Computed values

## 2H-MoSe2 in P63/mmc, Ag on the Mo site (AgMo)
DD-RSH-CAM results
remark: a charge may not be stable
zero phonon line (hole capture at charge -2): 1.10 eV
relaxation energy (hole capture at charge -2): 0.10 eV
mean phonon energy (hole capture at charge -2): 21 meV
lower bound on the Huang Rhys factor (hole capture at charge -2): 4.7
classical barrier to nonradiative capture (hole capture at charge -2): 2.56 eV
emission peak if radiative (hole capture at charge -2): 1.00 eV

## InAl3P4 in P-43m, Pb on Al's site, an ordered alloy
DD-RSH-CAM results
remark: this method missed its lab check on levels
zero phonon line (hole capture at charge 0): 1.83 eV
relaxation energy (hole capture at charge 0): 0.28 eV
mean phonon energy (hole capture at charge 0): 37 meV
lower bound on the Huang Rhys factor (hole capture at charge 0): 7.7
classical barrier to nonradiative capture (hole capture at charge 0): 2.10 eV
emission peak if radiative (hole capture at charge 0): 1.54 eV

## rhombohedral LaAlO3 in R-3c, Ag at an interstitial site (Ag_i)
DFT-HSE06 results
remark: a lower state may be missing; this method missed its lab check on levels
zero phonon line (electron capture at charge +2): 3.90 eV
relaxation energy (electron capture at charge +2): 1.17 eV
mean phonon energy (electron capture at charge +2): 80 meV
lower bound on the Huang Rhys factor (electron capture at charge +2): 14.6
classical barrier to nonradiative capture (electron capture at charge +2): 1.60 eV
emission peak if radiative (electron capture at charge +2): 2.73 eV

## ordered Mg0.125Zn0.875Se in F-43m, Hf on the Mg site (HfMg), atomically ordered alloy
r²SCAN with HSE06 band edges + a polaron self-interaction correction results
zero phonon line (hole capture at charge +1): 1.78 eV
relaxation energy (hole capture at charge +1): 0.25 eV
mean phonon energy (hole capture at charge +1): 25 meV
lower bound on the Huang Rhys factor (hole capture at charge +1): 9.7
classical barrier to nonradiative capture (hole capture at charge +1): 2.37 eV
emission width at 300 K (hole capture at charge +1): 0.28 eV

## cristobalite-like GeSe2 in I-42d, Ta at an interstitial site (Ta_i)
r²SCAN+rVV10 with HSE06 band edges results
remark: a lower state may be missing; a charge may not be stable
zero phonon line (hole capture at charge 0): 1.19 eV
relaxation energy (hole capture at charge 0): 0.20 eV
emission width at 300 K (hole capture at charge 0): 0.25 eV

## ordered AlSb0.5As0.5 in P-4m2, Mo on the Al site (MoAl), atomically ordered alloy
DD-RSH-CAM results
zero phonon line (electron capture at charge +1): 0.95 eV
relaxation energy (electron capture at charge +1): 0.25 eV
mean phonon energy (electron capture at charge +1): 24 meV
lower bound on the Huang Rhys factor (electron capture at charge +1): 10.5
classical barrier to nonradiative capture (electron capture at charge +1): 0.50 eV
emission peak if radiative (electron capture at charge +1): 0.70 eV

## trigonal LiNbO3, Fe on the Li site (FeLi)
DFT-HSE06 results
remark: this method missed its lab check on levels
zero phonon line (hole capture at charge +1): 3.18 eV
relaxation energy (hole capture at charge +1): 1.03 eV
mean phonon energy (hole capture at charge +1): 74 meV
lower bound on the Huang Rhys factor (hole capture at charge +1): 14.0
classical barrier to nonradiative capture (hole capture at charge +1): 1.12 eV
emission peak if radiative (hole capture at charge +1): 2.15 eV